Formula	Case	Functional	Remark	log10 of the forward rate constant (s⁻¹) at 25 °C, starting from the adsorbed reactant	log10 of the forward rate constant (s⁻¹) at 250 °C, starting from the adsorbed reactant	log10 of the forward rate constant (s⁻¹) at 600 °C, starting from the adsorbed reactant
amorphous SiO2 surface with 1.4 free OH/nm²	etch step (*O)3Si(OH) + HF(g) + H2O(g) → (*O)2SiF(OH) + *OH + H2O(g) (HF breaking the Si-O back bond, with H2O as the proton's relay), Si site, reactant r(Si-O) = 1.62, 1.63, 1.65, 1.66 Å, rupture of the 1.66 Å bond, A_cell = 1.45 nm²	transition-state theory on r2SCAN+rVV10	this method missed its lab check on barriers; one patch of a glass that a learned potential made; one site of one small amorphous model; the surface is metastable, as it has a lower form	2.8	6.7	8.7